Simulation summary

Calculations on the Cu-S complex (substitutional Cu and off-center substitutional S on two Al sites) in cubic aluminum (Fm-3m) (3.11 Å pair in a 108-site cell, parent sites 2.82 Å apart, no host atom common to both first shells, S–Al coordination number 3) with r²SCAN (remark: this method missed its lab check on indium's pairs in Cu and Ag; may include binding to the vacancy beside S; may not be converged with the k-mesh) yield a binding energy (positive for attraction) of 0.063 eV.

With RPBE//r2SCAN+rVV10, we obtain for the removal of one surface atom as GaF(g) on initially bare GaAs(110), after adsorbing 2.2 HF per nm² (1.35 nm² cell) (remark: not checked against measurements; an upper bound) a lowest removal energy found among the sites, with any ligands supplied by the surface of 1.56 eV.

Calculations on the 96 O atoms in a-InGaZnO<sub>4</sub> model prepared by cooling at 3 K/ps (pristine structure from quench run 2) with HSE06 on r2SCAN geometries (remark: such values missed their lab check; a learned potential made the glass) yield an average magnitude of the ¹⁷O quadrupole coupling constant C_Q over all O atoms of 4.00 MHz, a mean absolute ¹⁷O quadrupolar coupling constant C_Q over the 54 sites coordinated by 3 metal atoms of 4.95 MHz and a mean absolute ¹⁷O quadrupolar coupling constant C_Q over the 42 sites coordinated by 4 metal atoms of 2.78 MHz.

Calculations on gaseous RuCp(CO) (name: carbonyl(cyclopentadienyl)ruthenium) with ωB97X-D3(BJ) yield a distance from the Ru centre to the nearest ligand C atom of 1.871 angstrom, a maximum centre-to-ligand Ru–C distance of 2.240 angstrom and a C–Ru–Cg angle (Cg = Cp ring centroid) of 128 deg.

With HSE06 ΔSCF on r2SCAN+rVV10 geometries, we obtain for a C atom (in C6H10; bonded to 2 C, and to Si of the surface) of reacted 3-hexyne (inserted into a surface Si-O bond) on dried a-SiO<sub>2</sub> with strained, exposed Si atoms and 1.4 free OH groups per nm² (at a coverage of 0.69/nm²) (remark: not checked against measurements; one small patch, and a learned potential made the glass; the surface is metastable, as it has a lower form; other products may be lower) a core-level C 1s binding-energy shift (relative to C bonded to 2 C in gaseous hexyne) of -0.51 eV.

Calculations on the reaction Ga* + 3 F* + 2 HBr(g) → Ga vacancy + GaFBr2(g) + 2 HF(g) at a top Ga atom (originally bonded to 3 F and 2 O) on fluorinated β-Ga<sub>2</sub>O<sub>3</sub>(010) with 11.6×10¹⁴ F/cm² (1.37 nm² supercell) with ωB97M-V//r2SCAN+rVV10 (remark: r2SCAN+rVV10 missed its lab check on which materials etch; the surface is metastable, as it has a lower form) yield an overall ΔE per removed atom of 3.81 eV.

Calculations on missing O atom near the interface of an Al<sub>2</sub>O<sub>3</sub> film on GaN(0001) (2.7 Å into the amorphous Al2O3 from interface 1, the Ga face, (0001), of GaN against Al2O3, total charge 0, reaction: the O vacancy + H2 → 2 H on its cations) with r2SCAN + transition-state theory with a kT/h prefactor (remark: one path at one site in one model; not checked against measurements) yield a base-10 logarithm of the reverse rate constant (s⁻¹) including zero-point energy at 125 °C of -8.3 and a base-10 logarithm of the reverse rate constant (s⁻¹) including zero-point energy at 400 °C of 0.6.

With ωB97M-V//ωB97X-D3(BJ), we obtain for gaseous RuMeCl2⁻ (anion of: dichloro(methyl)ruthenium) a multiplicity of the electronic ground state of 3.